Within hybrid DFT (HSE06), AlVO3 (R3c) is found to have a calculated least direct gap of 2.98 eV. Experimentally, Bi (R-3m) has a cohesive energy of 210 kJ/mol, or 2.18 eV per atom (atomization enthalpy at 0 K). Experimentally, Bi (rhombohedral, R-3m) has a density of 9.8 g/cm³ (298 K). Bi (C2/m) was studied in r²SCAN+rVV10, where its density equals 10.45 g/cm³, its energy above competing phases equals 67 meV/atom, its cohesive energy equals 2.46 eV/atom and its states at Fermi level equals 0.51 per eV per atom.